Calculated properties

In_{Ag} in SrLa2Ag2Al7 [C2/m, #12] (1-in-6 replacement) was studied in PET-MAD-S 1.6 (machine-learned potential), where its substitution energy equals 0.31 eV.
Within r2SCAN+rVV10, Ge_{P} (site 1 of 3) in Ga2Al3P5 [I-4m2, #119] (1-in-25 replacement) is found to have a substitution energy of 2.46 eV.
Ca_{Nb} (12-fold site) in Nb5Se4 [I4/m, #87] (1-in-15 replacement) was studied in DFT (r2SCAN), where its substitution energy equals 1.25 eV.
Te substituting for As in In3AlAs4 [I-42m] (1 in 16) was studied in DFT-PBEsol, where its substitution energy equals 0.57 eV.
Within DFT-PBEsol, Bi substituting for S (next to 1 Cd and 3 Mg) in Mg3Cd4S4Se3 [P1] (1 in 8) is found to have a substitution energy of 3.82 eV.
Al substituting for Sn in stannite Cu2CdSnSe4 [I-42m] (1 in 4) was studied in hybrid DFT (HSE06) (remark: doubtful: it includes the strain energy of another functional's geometry), where its substitution energy equals -0.78 eV.
Within OFR2, Al_{Ge} (site 2 of 2) in Ge2ZrTiO6 [R3m, #160] (1-in-6 replacement) is found to have a substitution energy of -0.88 eV.
Cr_{Ag} in chalcopyrite AgAlTe2 (1-in-8 replacement) was studied in DFT-PBEsol, where its substitution energy equals 1.36 eV.